crystal	space group	method	average interband contribution to Im(ε) in the 800–2500 nm range
AgPdSnSe4	Imma	r2SCAN meta-GGA	13
Y2Zr3Zn2	R3m	r2SCAN meta-GGA	45
Sr4Mg3Zn	P4/mmm	r2SCAN meta-GGA	20
La2Zn6Ga3	P-62m	r2SCAN meta-GGA	35
Ba3Pd4P4	Pmmm	r2SCAN meta-GGA	15
Nb2RuB2	Immm	r2SCAN meta-GGA	47
Ti4RhIn3	P4/mmm	r2SCAN meta-GGA	34
Zr2Rh3Cu4	C2/m	r2SCAN meta-GGA	38
MgPd2Ga2	P4/mbm	r2SCAN meta-GGA	35
SrMnIrSi2	I-4m2	r2SCAN meta-GGA	22
CrSeS	R3m	r2SCAN+rVV10	12
SrMgZrPt2	I-4m2	r2SCAN meta-GGA	26
Y3Co2Ni	P4/mmm	r2SCAN meta-GGA	17
LaRh3Ge2	Imma	r2SCAN meta-GGA	38
CaIr2ZnSi	P4/nmm	r2SCAN meta-GGA	35
WMoRh2	Pmm2	r2SCAN meta-GGA	33